Calculated properties

When Al6NiCo5 (Immm) is calculated with DFT (PBEsol) (remark: doubtful: the average over energy may be far from the value at the Fermi level itself, and can even change the other way), the electronic density of states near the Fermi level (within about 0.4 eV) is 0.538 states/eV per atom.

We ran DFT (PBEsol) on substitutional tin on the indium site in In3Sc10Te3 (P-62m) (1 in every 6 substituted) and found that its electronic density of states near the Fermi level (within about 0.4 eV) is 0.846 states/eV per atom.

We ran DFT (PBEsol) on neutral antisite copper on the palladium sublattice in Al2CuPd (P4/mmm) (32 atoms/cell) and found that its electronic density of states near the Fermi level (within about 0.4 eV) is 0.212 states/eV per atom.

When AuNbZr6 (C2/m) is calculated with DFT (PBEsol), the electronic density of states near the Fermi level (within about 0.4 eV) is 1.286 states/eV per atom.

We ran DFT (r2SCAN) on Zr substituting for V in V2Cr3 (I4/mmm) (1 in 10) and found that its electronic density of states near the Fermi level (within about 0.4 eV) is 0.843 states/eV per atom.

When substitutional indium on the aluminum site in AlCu2Ni (P4/mmm) (1 in every 8 substituted) is calculated with DFT (r2SCAN), the electronic density of states near the Fermi level (within about 0.4 eV) is 0.409 states/eV per atom.

We ran SCAN+rVV10 on arsenic monoxide (P-1) and found that its electronic density of states near the Fermi level (within about 0.4 eV) is 0.085 states/eV per atom.

When Hg substituting for Zn in VMnRuZn (F-43m) (1 in 8) is calculated with BEEF-vdW (remark: doubtful), the electronic density of states near the Fermi level (within about 0.4 eV) is 0.730 states/eV per atom, the spin polarisation in the vicinity of the Fermi level is -56.26 %, the total magnetic moment per cell is 15.79 μB and the largest local spin magnetic moment μ_spin is 2.718 μB.

When Ga3Mg (Pm-3m) is calculated with vdW-DF-cx (remark: doubtful), the electronic density of states near the Fermi level (within about 0.4 eV) is 0.430 states/eV per atom.

We ran optB88-vdW on a neutral boron interstitial defect in Rh6CaGe3Sb (P-6m2) (33 atoms/cell) and found that its electronic density of states near the Fermi level (within about 0.4 eV) is 0.399 states/eV per atom.

We ran r2SCAN+D3(BJ)-ATM on S substituting for N in CaLa2SnN (P2/m) (1 in 6) and found that its electronic density of states near the Fermi level (within about 0.4 eV) is 0.532 states/eV per atom.

When P substituting for Si (site 1 of 7) in Sn4Ge5Si7 (Cm) (1 in 14) is calculated with DFT (PBEsol), the electronic density of states near the Fermi level (within about 0.4 eV) is 0.176 states/eV per atom.

When substitutional tin on the arsenic site (12-fold site) in Mg5Ca2As3N2 (I4/mmm) (1 in every 12 substituted) is calculated with HSE12s, the electronic density of states near the Fermi level (within about 0.4 eV) is 0.202 states/eV per atom.

When TiTaGe (P-62m) is calculated with DFT (LDA), the electronic density of states near the Fermi level (within about 0.4 eV) is 0.772 states/eV per atom.

We ran DFT (r2SCAN) on substitutional hydrogen on the nitrogen site in WC-type tantalum(III) nitride (5.56% H-doped) and found that its electronic density of states near the Fermi level (within about 0.4 eV) is 0.206 states/eV per atom.

When Cu2Au8Mn (C2/m) is calculated with HISS, the electronic density of states near the Fermi level (within about 0.4 eV) is 0.226 states/eV per atom, the spin polarisation in the vicinity of the Fermi level is -2.21 % and the largest local spin magnetic moment μ_spin is 4.568 μB.

When substitutional germanium on the silicon site (site 1 of 2) in beta-diplatinum silicide (16.7% Ge-doped) is calculated with DFT (PBEsol), the electronic density of states near the Fermi level (within about 0.4 eV) is 0.229 states/eV per atom.

We ran DFT (LDA) on Al2ZnY3 (P4/mmm) and found that its electronic density of states near the Fermi level (within about 0.4 eV) is 0.620 states/eV per atom.

We ran r2SCAN+D3(BJ)-ATM on RuTiBa2O6 (P4/mmm) and found that its electronic density of states near the Fermi level (within about 0.4 eV) is 0.171 states/eV per atom, its spin polarisation in the vicinity of the Fermi level is -50.23 % and its largest local spin magnetic moment μ_spin is 1.226 μB.

When MnFeGe (Pnma) is calculated with hybrid DFT (HSE06), the electronic density of states near the Fermi level (within about 0.4 eV) is 0.283 states/eV per atom, the spin polarisation in the vicinity of the Fermi level is -3.31 % and the largest local spin magnetic moment μ_spin is 3.605 μB.

We ran BLYP on ZnAg2FeO4 (P2/m) and found that its electronic density of states near the Fermi level (within about 0.4 eV) is 0.342 states/eV per atom, its spin polarisation in the vicinity of the Fermi level is -69.26 % and its largest local spin magnetic moment μ_spin is 1.748 μB.

When InRh4NbMg2 (P4/mmm) is calculated with HISS, the electronic density of states near the Fermi level (within about 0.4 eV) is 0.206 states/eV per atom.

When Cu2La2O5 (Pbam) is calculated with optB88-vdW, the electronic density of states near the Fermi level (within about 0.4 eV) is 0.241 states/eV per atom.

We ran hybrid DFT (HSE06) on a neutral Ca interstitial in Ca6Ag16N (Im-3m) (46-atom cell) and found that its electronic density of states near the Fermi level (within about 0.4 eV) is 0.304 states/eV per atom.